Computed values

180-degree domain wall lying in (010) in ferroelectric Pca21 HfO2, with the tetragonal pattern reversed and the polar layers in register, which is locally Pbca, at -2% biaxial strain across the polar axis | DFT-PBEsol (remark: not checked against measurements; a lower form on the path isn't counted) | DW energy -68.5 mJ/m² | barrier per unit wall area for the whole wall to advance one step, oxygen through the cation plane 210.4 mJ/m²